Compound; Case; Method; Remark; Shortest bond from adsorbate F to surface Ta [Å]
CH2F2 adsorbate on a distorted, bare cubic TaN(100) slab; undissociated, 0.65 molecules/nm²; rev-vdW-DF2; "the thin slab distorts; the surface is metastable, as it has a lower form"; 2.61